DFT results

Calculations on Mn at the Σ17 (410)[001] symmetric tilt grain boundary in fcc Cu (solute in place of Cu, solute density per area 3.79 nm⁻²) with r2SCAN + Landauer transport (remark: this method missed its lab check on pure metals' clean boundaries; the functionals differ widely on the added resistance; what a magnetic solute adds depends strongly on the functional; may not be converged) yield a specific resistance of the spin-up channel of 0.262 fΩ m² and a spin-down areal resistance of 0.382 fΩ m².